DFT results

PBE gives Pt2HfSn (P63/mmc, hexagonal) a D_calc of 15.03 g/cm^3, a decomposition energy ΔEd (compound minus competing phases) of 127 meV atom⁻¹, a cohesion energy of 5.96 eV atom⁻¹ and a density of states at the Fermi energy of 0.65 per eV per atom. r2SCAN gives U2Ta (P6/mmm, hexagonal) a D_calc of 19.00 g/cm^3, a decomposition energy ΔEd (compound minus competing phases) of 1 meV atom⁻¹, a cohesion energy of 6.29 eV atom⁻¹ and a density of states at the Fermi energy of 1.34 per eV per atom.